DFT results

r²SCAN+rVV10 predicts that pentakis(dimethylamido)tantalum adsorbed on amorphous Si3N4 film surface with NH2 and NH site densities of 4.3 and 4.3 nm⁻², respectively (A = 1.16 nm² per cell) (remark: one patch of a glass that a learned potential made; the slab has a lower form) has a shortest distance from the molecule's N to the surface's H of 2.37 Å and a net Bader charge of the adsorbed molecule of -0.01 e. r²SCAN+rVV10 gives FC6H4NH2 adsorbed on methylated amorphous SiO2 with 2.8 Si-CH3/nm² and 1.4 OH/nm² (model of SiOCH) (A = 1.45 nm² per cell) (remark: one patch of a glass that a learned potential made; the slab may have a lower form) a shortest distance from the molecule's N to the surface's H of 1.89 Å, a shortest distance from the molecule's H to the surface's O of 2.25 Å and a net Bader charge of the adsorbed molecule of 0.05 e. r²SCAN+rVV10 predicts that tetrakis(dimethylamido)hafnium adsorbed on a full inhibitor layer of bis(dimethylamino)dimethylsilane (bound by SiMe2(NMe2)2 + H* → SiC4H12N* + C2H7N; 1.8 per nm²), less one molecule per cell, on amorphous Al2O3 with 7.2 OH per nm² (1.11 nm² cell) (remark: crowded by its periodic images; one patch of a glass that a learned potential made; the slab has a lower form) has a shortest distance from the molecule's N to the surface's H of 2.09 Å, a shortest distance from the molecule's Hf to the surface's O of 2.33 Å, a height of the precursor's Hf above the undisturbed layer's top heavy atom of -0.2 Å and a net Bader charge of the adsorbed molecule of 0.01 e. r²SCAN+rVV10 gives (dimethylamino)trimethylsilane adsorbed on 4H-SiC(0001), with one H on each top Si atom (0.98 nm² cell) (remark: on the hexagonally stacked one of this polytype's two terraces) a shortest distance from the molecule's N to the surface's H of 2.72 Å and a net Bader charge of the adsorbed molecule of -0.01 e.